Computed values

antipolar Pbca phase of HfO₂ with Y substituted on 12.5% of the cation sites and 3.12% of the O sites vacant for charge compensation, clamped to the polar phase's (001) plane at +2% biaxial strain, in its own lowest orientation, one quasi-random Hf28Y4O62 cell by r2SCAN+rVV10 → effective coordination number of yttrium 6.6, mean bond distance of Y to its bonded neighbours 2.292 Å, effective coordination number of hafnium 6.6, mean bond distance of Hf to its bonded neighbours 2.136 Å, effective coordination number of oxygen 3.4, mean bond distance of O to its bonded neighbours 2.147 Å
regular Al-O bond near the interface of Al₂O₃ on Si(001), 1.8 Å into the amorphous Al2O3 from interface 1, the upper (001) face of Si against Al2O3, total charge 0, reaction: Al-O + H2 → Al-H + H-O by RPBE (remark: one path at one site in one model; not checked against measurements) → ΔE_IS vs. neutral site + H₂(g) 0.49 eV, apparent reaction barrier measured from the isolated neutral site and gaseous H₂ 1.96 eV, energy of the reaction-path end point relative to the neutral site and H₂ at infinite separation 1.46 eV
clean (001) surface of monoclinic HfO₂, ordered monolayer of the thiol C11H22S (R-SH → RS* + H*, R = undec-10-enyl, H* on a surface anion), 2.53 molecules per nm², 2 per cell by BEEF-vdW on rev-vdW-DF2 geometries (remark: this kind of calculation missed its lab check; such changes were mostly too negative; the surface may rebuild to a lower form; includes a rearrangement of the surface) → change in work function after coating, taken as the vacuum-level step with band bending neglected -0.39 eV
reaction SiHCl3* → SiHCl2* + Cl* on Si-terminated CoSi2(111) precovered with 2.7 Me-amd per nm², 1.49 nm² cell, Me-amd: N,N'-dimethylacetamidinate by r2SCAN+rVV10//rev-vdW-DF2 (remark: the same calculation in rev-vdW-DF2 missed its lab check on clean surfaces' barriers; the layer has a lower arrangement that the search missed; the barrier may be too low, as DFT didn't follow the whole path) → E_TS − E_IS, with the adsorbed reactant as initial state 1.03 eV, saddle-point energy with respect to the gaseous reactant 0.59 eV
gaseous butyrolactone, name: γ-butyrolactone by binary-encounter-Bethe (BEB) theory on G0W0 levels//ωB97X-D3(BJ) (remark: not checked against measurements) → total electron-impact ionization cross section Q_ion(12 eV) 0.154 Å², total electron-impact ionization cross section Q_ion(15 eV) 0.922 Å², total electron-impact ionization cross section Q_ion(20 eV) 3.26 Å², total electron-impact ionization cross section Q_ion(30 eV) 7.27 Å², total electron-impact ionization cross section Q_ion(50 eV) 11.1 Å², total electron-impact ionization cross section Q_ion(70 eV) 12.2 Å²
H adatom on Co/Si-terminated CoSi(100) pre-dosed with PF₃ at 4.3 nm⁻², 1.17 nm² cell by optB88-vdW//rev-vdW-DF2 (remark: the same calculation in rev-vdW-DF2 missed its lab check on clean surfaces) → H₂(g)-referenced formation energy -0.22 eV, adsorption energy relative to that on the clean surface (positive = destabilized) -0.03 eV
6-fold site of α-AlF₃(011̄2), ligand transfer F* + Al(C2H5)3 → C2H5* + AlF(C2H5)2, which hands C2H5 to a top Al atom (originally bonded to 6 F), 1.92 nm² cell by r2SCAN+rVV10 (remark: not checked against measurements) → E(most strongly bound state found) − E(separated reactants) -2.27 eV
BaZrO₃ in the perovskite structure with 1 Zn and 2 La substituting for Zr and Ba, respectively, per 8 f.u., lowest arrangement found, stress-free, space group P1, pseudocubic axes a ≤ b ≤ c by PBEsol on r2SCAN+rVV10 geometries (remark: not checked against measurements) → average Born effective charge of Ba along the a axis 2.73 e, avg. Ba Born effective charge (BEC, bb component) 2.78 e, average c-axis Born charge of barium 2.79 e, average Born effective charge of La along the a axis 3.98 e, avg. La Born effective charge (BEC, bb component) 4.41 e, average c-axis Born charge of lanthanum 4.17 e
H₃O⁺-assisted Si–O bond scission by HF in the titanium silicate cluster SiF₃-OTi(OH)₃ in water, 3 further explicit waters, etchant at 1 mol/L, its parts already together, associative path by LC-ωPBE-D3(BJ)/SMD//B3LYP-D4 (remark: this method missed its lab check; includes the metal's uptake of water; the metal may hold too few waters; forms with a further bridge, which can be much lower, were left out) → free energy of the product complex with respect to the isolated reactants at 25 °C -27.3 kJ/mol
the reaction Si2H6* → 2 SiH3* on Ir(111) precovered with 2.5 Me-amd per nm², 1.61 nm² cell, Me-amd: N,N'-dimethylacetamidinate by RPBE//rev-vdW-DF2 (remark: the path may rise further; any barrier to entering the layer is left out; only an estimate, as no saddle converged) → saddle-point energy with respect to the gaseous reactant 1.64 eV
alpha-Al₂O₃, Te_O center, net spin 1 μB at charge -1 and 0 μB at charge -2 by DFT-r2SCAN (remark: one charge is never the lowest (negative U); from an extrapolated curve; such barriers missed their lab check, and real ones can be far lower) → Marcus barrier for electron capture in charge state -1 0.34 eV
a bilayer of boron phosphide on MoSSe (Se-Mo-S from the bottom) midway between AbA Ba and AbA Cb stacking, sites lettered from the bottom, anions in capitals, strained to a common lattice by DFT (LDA) (remark: not checked against measurements) → relative energy with respect to AbA Ba stacking -4.86 meV per unit cell, interlayer distance between facing atomic planes 3.311 Å, electrostatic potential difference (vacuum above minus vacuum below) -495.5 mV
aqueous conversion of [Ag(C2H3O2)(OH)]⁻ (linear, singlet, ligand bound by 1 carboxyl O) to [Ag(C2H3O2)(OH)(H2O)]⁻ (T-shaped, singlet, ligand bound by 1 carboxyl O), balanced by liquid water; ligand, in any protonation state: acetate by ωB97M-V/SMD//B3LYP-D4 with no outer waters (remark: not checked against measurements) → ΔG° at 25 °C 24.6 kJ/mol
amorphous In-Ga-Zn oxide (In:Ga:Zn = 1:3:6), O atom (bonded to 2 Ga and 1 Zn; 2.57 Å from the defect) at an O vacancy with one H 2.5 Å away (charge -1; as H on metal; the missing O was bonded to 1 Ga and 2 Zn; the metals nearest to the vacant site are Zn at 1.3 Å, Ga at 1.7 Å, Ga at 2.8 Å, Zn at 2.9 Å and Zn at 3.4 Å) by DFT-r2SCAN (remark: such values missed their lab check; a learned potential made the glass; metals trap two of the electrons, and in HSE06 such forms are almost never as stable as charge +1) → ¹⁷O QCC (C_Q) 5.23 MHz, quadrupolar asymmetry 0.10
non-crystalline In-Zn oxide of metal composition In:Zn = 1:5, Zn atom (bonded to 4 O; 3.57 Å from the defect) at an O vacancy holding one H (charge -1; as H on metal; the missing O was bonded to 2 In and 1 Zn; nearest metals In at 1.7 Å, Zn at 1.8 Å, In at 2.6 Å, Zn at 2.8 Å and In at 3.0 Å) by DFT-r2SCAN (remark: such values missed their lab check; a learned potential made the glass; it may ionize in a larger cell; metals trap two of the electrons, and in HSE06 such forms are almost never as stable as charge +1) → ⁶⁷Zn C_Q 12.5 MHz, quadrupolar asymmetry 0.59
non-crystalline In-Zn oxide of metal composition In:Zn = 5:1, O atom (bonded to 3 In; 3.06 Å from the defect) at interstitial H (charge +1; as a hydroxyl; nearest metals Zn at 2.4 Å, In at 2.6 Å, In at 2.7 Å, In at 2.8 Å and Zn at 2.8 Å) by LAK on r2SCAN geometries (remark: such values missed their lab check; a learned potential made the glass; the sign means little, as η is near 1) → ¹⁷O QCC (C_Q) 2.60 MHz
all-amorphous Al₂O₃-on-SiO₂ stack, O vacancy with added 2 H (charge 0; 0.8 Å into the amorphous Al2O3 from the interface; nearest its centre are H at 0.7 Å, H at 1.2 Å and Al at 1.7 Å) in a stack by PBEsol on HSE06 geometries (remark: atoms' shifts narrowly missed their lab check; one small model of the interface) → initial-state contribution to the defect-induced Si 2p binding-energy shift of an atom 2.9 Å from the defect's center 0.07 eV, initial-state contribution to the defect-induced Al 2p binding-energy shift of an atom 2.9 Å from the defect's center -0.03 eV, defect-induced ΔE_B(O 1s) (initial state, averaged over 2 atoms 3.0 Å from the defect center) 0.42 eV, initial-state ΔBE(O 1s) due to the defect (single atom, lower ΔBE of 2 site types 3.1 Å from defect center) 0.12 eV, defect-induced chemical shift of the oxygen 1s binding energy (initial state, one atom, higher-valued of 2 environments at 3.1 Å from the defect centre) 0.33 eV, initial-state contribution to the defect-induced O 1s binding-energy shift of an atom 3.3 Å from the defect's center -0.13 eV
isolated Ga atom on the clean (101) surface of anatase-phase TiO₂ by HSE06+D3(BJ)//r2SCAN+rVV10 (remark: the same calculation in r2SCAN+rVV10 missed its lab check on metal adatoms; the program warned about an electronic state) → adsorption energy referenced to the isolated gas-phase atom (negative if bound) -2.313 eV
freestanding HfO₂ membrane with (001) faces and 6 cation layers, derived from the polar oIII polymorph (Pca2_1), polar axis c, 1×2 cell, with 2 × (OH⁻ added on the positive face and H⁺ added on the negative face), doped with 2 Lu for Hf and 1 O vacancy per 52 Å² cell, dopants in the outermost cation layer at the polarization's negative face by one-shot HSE06 on r2SCAN+rVV10 orbitals and geometries (remark: not checked against measurements; sensitive to the arrangement of H; the k-mesh can miss a band edge; 4f levels left out) → ionisation potential at the negatively polarised face 7.34 eV, E_vac − E_CBM at the positive polar face 1.99 eV, EA (negative polar face) 1.85 eV, computed band-gap energy (counting any surface states) 5.49 eV
the reaction Zr(CH3)2Cp2* → Zr(cyclo[CCHCHCHCH])(CH3)2(Cp)* + H* on Si-terminated ZrSi2(021) (axes c < a < b) by RPBE//rev-vdW-DF2 (remark: a lower path, on which other bonds change too, may exist) → E_TS − E_IS, with the adsorbed reactant as initial state 1.75 eV, saddle-point energy with respect to the gaseous reactant 1.83 eV
non-crystalline Ga-Zn oxide of metal composition Ga:Zn = 5:1, O atom (bonded to 3 Ga and 1 Zn; to 3 Ga without the defect; 3.24 Å from the defect) at interstitial H (charge -1; as a hydroxyl; nearest metals Zn at 2.5 Å, Ga at 2.5 Å, Ga at 2.6 Å, Ga at 2.6 Å and Ga at 2.8 Å) by DFT-r2SCAN (remark: such values missed their lab check; a learned potential made the glass; metals trap two of the electrons) → ¹⁷O QCC (C_Q) 3.69 MHz, quadrupolar asymmetry 0.42
H loss from SiH₃Cl* to give SiH₂Cl* and H* on the Si-terminated (101̄2) facet of TaSi₂ already carrying 11.8 Si adatoms per nm², 1.53 nm² cell by rev-vdW-DF2 → Si-H separation at the saddle point for the dissociating bond 1.63 Å, ν‡ (magnitude of the imaginary frequency, fixed slab) 281 cm⁻¹, Bader charge on the adsorbate in the transition state (net) -0.26 e, ZPE(TS) − ZPE(reactant state) -0.07 eV
orthorhombic-phase (100) Hf₀.₅Zr₀.₅O₂ on top of a-SiO₂, O atom (bonded to 2 Hf at 2.06 to 2.36 Å and 2 Zr at 2.14 to 2.28 Å; 2.4 Å from the defect's centre; 5.4 Å into the orthorhombic Hf0.5Zr0.5O2 from the interface) at an O vacancy (charge +1; spin moment 1 μB; 4.5 Å into the orthorhombic Hf0.5Zr0.5O2 from the interface) in a stack by r2SCAN ΔSCF on HSE06 geometries (remark: atoms' shifts narrowly missed their lab check; one small model of the interface; the alloy is an ordered stand-in; the mean of any spin-split line) → O 1s core-level binding-energy shift relative to the mean line inside the defect-free orthorhombic Hf₀.₅Zr₀.₅O₂ 0.38 eV
TiN(111) with a complete O layer at the next N layer's sites and H on 1/3 of the O, reaction O-H* + SiH3(NiPr2) → O-SiH3* + HNiPr2 (first ligand exchange), 0.93 nm² cell by RPBE//r2SCAN+rVV10 (remark: r2SCAN+rVV10 missed its lab check on barriers) → activation energy from the adsorbed state 0.77 eV, ΔE‡ measured from the infinitely separated reactants 1.15 eV, backward barrier from an intermediate 1.19 eV, energetic span δE, max(E_j − E_i) with state j after state i, desorption included 1.15 eV